| Formula | System | Method | Remark | Result |
|---|---|---|---|---|
| HCO* dissociation to CH* + O* on O/Rh(111) with an initial coverage of 7.9 O atoms/nm² | slab cell with a surface area of 1.01 nm² | RPBE//rev-vdW-DF2 | not checked against measurements; the layer rearranges into a higher form than its reference, and a lower one may exist; the search may have missed a lower arrangement of the layer | reaction energy (each species adsorbed separately) 0.83 eV |
| CH2CHCH adsorbed on the Ni(111) surface | - | rev-vdW-DF2 | this method missed its lab check | formation energy (against CH4(g) and H2(g)) 2.55 eV |
| adsorbate-free Ru(0001) against model SiOCH (methylated a-SiO2, 2.8 Si-bound CH3 and 1.4 OH per square nanometre) | initial uptake of tricarbonyl(1,3-cyclohexadiene)ruthenium after the inhibitor aniline (100 Pa; a full layer wherever it stays), under 10 Pa of precursor | transition-state theory on optB88-vdW//r2SCAN+rVV10 (no better than guessing on published processes) | r2SCAN+rVV10 missed its lab check on sticking probabilities; first steps on ideal surfaces, not a film's selectivity; one patch of a glass that a learned potential made; the limits are for a further step that takes 1 s or no time; the slab may have a lower form; this approach missed its lab check on selectivity; uptake on Ru(0001) is rough; uptake on SiOCH is rough | lower limit of log10 of the uptake rate on Ru(0001) over that on SiOCH (150 °C) 11.7; lower limit of log10 of the uptake rate on Ru(0001) over that on SiOCH (250 °C) 10.7; lower limit of log10 of the uptake rate on Ru(0001) over that on SiOCH (350 °C) 10.0; upper limit of log10 of the uptake rate on Ru(0001) over that on SiOCH (150 °C) 13.3; upper limit of log10 of the uptake rate on Ru(0001) over that on SiOCH (250 °C) 12.6; upper limit of log10 of the uptake rate on Ru(0001) over that on SiOCH (350 °C) 11.4 |
| gas-phase silylation Ni(CH2CHCH2)Cp + SiH2Cl2 → Ni(SiHCl2)Cp + CH3CHCH2 | - | transition-state theory with Eckart tunneling on PW6B95-D3(BJ)//ωB97X-D3(BJ) | not checked against measurements; part of the path wasn't followed, so the barrier may be higher | log10 of the rate constant in cm³ molecule⁻¹ s⁻¹ (100 °C, high-pressure limit) -23.4; log10 of the rate constant in cm³ molecule⁻¹ s⁻¹ (200 °C, high-pressure limit) -21.6; log10 of the rate constant in cm³ molecule⁻¹ s⁻¹ (300 °C, high-pressure limit) -20.4; log10 of the rate constant in cm³ molecule⁻¹ s⁻¹ (400 °C, high-pressure limit) -19.6 |
| dissociation of SiIN(C(CH3)(NCH(CH3)2))(CH(CH3)2)* into SiN(C(CH3)(NCH(CH3)2))(CH(CH3)2)* and I* on the Si-terminated NiSi2(111) surface | - | optB88-vdW//rev-vdW-DF2 | the same calculation in rev-vdW-DF2 missed its lab check | activation barrier from the adsorbed reactant 0.32 eV |
| unfunctionalized (10-10) face of ZnO in the wurtzite structure | Cl atom (bonded to 3 Zn of the surface) of the adsorbed product of the step MoO2Cl* → MoO2* + Cl* (earlier: MoO2Cl2 dissociates at its bond to Cl), adsorbed at a surface density of 0.75 × 10¹⁴ per cm² | r2SCAN ΔSCF on r2SCAN+rVV10 geometries | not checked against measurements; the product may have lower forms | core-level Cl 2p3/2 binding-energy shift (relative to Cl bonded to Mo in gaseous MoO2Cl2) -2.07 eV; initial-state part of the Cl 2p3/2 shift (relative to Cl bonded to Mo in gaseous MoO2Cl2) -0.63 eV; final-state (screening) part of the Cl 2p3/2 shift (relative to Cl bonded to Mo in gaseous MoO2Cl2) -1.44 eV |
| gas-phase reaction Al(EtCp)I2 → AlHI2 + cyclo[C(CHCH3)CHCHCHCH] | - | ωB97M(2)//PBE0-D3(BJ) | not checked against measurements | reaction enthalpy at 298 K 193.8 kJ/mol |
| (110) NiAl with 6.5 Cl nm⁻² on its terrace | etch step *NiCl + *Cl → NiCl2(g) (the Ni is an adatom, and takes Cl from the terrace), 0.92 nm² slab cell | RPBE//r2SCAN+rVV10 | not checked against measurements; a structure isn't fully relaxed | reaction energy (to the adsorbed products, before desorption) -0.08 eV; reaction energy (to the adsorbed product in its lowest form found) -0.11 eV |